At the rev-vdW-DF2 level, a cluster of 4 Cu atoms on Si(100)-(2×1) whose dimers each bear one OH group and one H atom, with the OH groups confined to one side of the row (lowest-lying isomer found, unreacted with the support) (remark: the same calculation in r2SCAN+rVV10 missed its lab check; an atom lies within the surface; rests on an intact structure that is metastable against reacting with the surface; the flat form isn't level) shows an E_form per atom (vs. bulk metal) of 1.17 eV, an average energy per atom needed to remove all atoms of the cluster from the surface to vacuum as free atoms of 2.43 eV and a fragmentation energy, N → 2 + 2 atoms, both fragments adsorbed of 0.82 eV. At the RPBE level, Rh_4 cluster on the clean Ti-terminated TiN(111) surface (lowest-lying isomer found, unreacted with the support) (remark: the same calculation in r2SCAN+rVV10 missed its lab check; a larger cell may hold a lower, longer shape; the slab's magnetism may be an artefact) shows an E_form per atom (vs. bulk metal) of -0.85 eV, an average energy per atom needed to remove all atoms of the cluster from the surface to vacuum as free atoms of 5.84 eV and a fragmentation energy, N → 2 + 2 atoms, both fragments adsorbed of 0.25 eV. According to r2SCAN+rVV10, a 3-atom Pd cluster on monolayer MoS2 (lowest form found, unreacted with the surface) (remark: this method missed its lab check; this method wrongly makes the bulk metal magnetic) has an E_form per atom (vs. bulk metal) of 1.62 eV.